[PBEsol] ScWN3 (space group P21/m): average high-frequency dielectric constant = 8.427, polarization-averaged long-wavelength refractive index = 2.903
[PBEsol] tetragonal Rb2SeCl4IBr (space group I4mm), under biaxial strain of +2.4% in the (110) plane, other dimensions fixed: average high-frequency dielectric constant = 3.989, polarization-averaged long-wavelength refractive index = 1.997
[r²SCAN] tetragonal ordered Zr0.5Ti0.5PtSi (space group P-4m2), (100)-plane biaxial strain: -2.4% (remark: doubtful): average high-frequency dielectric constant = 15.73, polarization-averaged long-wavelength refractive index = 3.966
[r²SCAN] monoclinic ordered ZnGeP1.5Sb0.5 (space group C2) (remark: doubtful): average high-frequency dielectric constant = 12.51, polarization-averaged long-wavelength refractive index = 3.537
[HLE16] monoclinic ordered In0.5Ga0.5Se0.75S0.25 (space group Pm) (remark: doubtful): average high-frequency dielectric constant = 5.950, polarization-averaged long-wavelength refractive index = 2.439
[PBEsol] Cu2AgC3N3S3 (space group Cm): average high-frequency dielectric constant = 4.611, polarization-averaged long-wavelength refractive index = 2.147
[PBEsol] rhombohedral NaScPb2O6 (space group R3), (10-10)-plane biaxial strain: +0.5% (remark: doubtful): average high-frequency dielectric constant = 6.415, polarization-averaged long-wavelength refractive index = 2.533
[PBEsol] tetragonal ordered Zn2AsI0.5Br0.5 (space group I-4), (100)-plane biaxial strain: -0.8% (remark: doubtful): average high-frequency dielectric constant = 7.895, polarization-averaged long-wavelength refractive index = 2.810
[PBEsol] KBiTeSe (space group R3m): average high-frequency dielectric constant = 10.70, polarization-averaged long-wavelength refractive index = 3.271
[BLYP] tetragonal K2InH5 (space group P4/mmm): average high-frequency dielectric constant = 3.233, polarization-averaged long-wavelength refractive index = 1.798
[r²SCAN] CsRb2InBr3Cl (space group Pm), +0.8% biaxial strain in the (001) plane: average high-frequency dielectric constant = 2.831, polarization-averaged long-wavelength refractive index = 1.683
[r2SCAN+D3(BJ)-ATM] Y4Te3Se2S2 (space group C2): average high-frequency dielectric constant = 7.445, polarization-averaged long-wavelength refractive index = 2.729
[r2SCAN+D4] monoclinic Ba3Ca3SeS5 (space group Cm): average high-frequency dielectric constant = 4.649, polarization-averaged long-wavelength refractive index = 2.156
[PBEsol] monoclinic CuAgGa2Br8 (space group C2): average high-frequency dielectric constant = 3.841, polarization-averaged long-wavelength refractive index = 1.960
[r2SCAN+D3(BJ)-ATM] ScGaZnO4 (space group R3m), +0.75% biaxial strain in the (0001) plane: average high-frequency dielectric constant = 4.053, polarization-averaged long-wavelength refractive index = 2.013, birefringence (ne − no) = -0.033
[PBEsol] hexagonal potassium diiodoaurate (space group P63/mmc): average high-frequency dielectric constant = 2.816, polarization-averaged long-wavelength refractive index = 1.678, birefringence (ne − no) = 0.400